{"formula": "TaFeP", "sg": "Pnma", "xc": "LAK", "remark": "doubtful: it includes the strain energy of another functional's geometry", "formation energy [eV/atom]": -0.5}
{"formula": "hexagonal strontium cobalt copper phosphide (Sr2CoCuP2)", "sg": "#187", "xc": "DFT-HSE06", "formation energy [eV/atom]": -0.6}
{"formula": "tetragonal OsPt6Ni intermetallic", "sg": "#123", "xc": "PET-OMat-S (machine-learned potential)", "formation energy [eV/atom]": 0.0}
{"formula": "rhombohedral Mg4PdCu2 intermetallic", "sg": "#166", "xc": "DFT-HSE06", "formation energy [eV/atom]": -0.3}
{"formula": "monoclinic indium chromium sulfide (InCr5S8)", "sg": "#12", "xc": "MACE-MPA-0 (machine-learned potential)", "formation energy [eV/atom]": -0.7}
{"formula": "MgMn2SeTe2", "sg": "Immm", "xc": "DFT-r2SCAN", "remark": "not the ground state", "formation energy [eV/atom]": -0.8}
{"formula": "tetragonal AgCuHgGeTe4", "sg": "#82", "xc": "DFT-r2SCAN", "formation energy [eV/atom]": -0.1}
{"formula": "rhombohedral Pd3Au2AgIn2 intermetallic", "sg": "#160", "xc": "optB88-vdW", "remark": "doubtful: it includes the strain energy of another functional's geometry", "formation energy [eV/atom]": -0.3}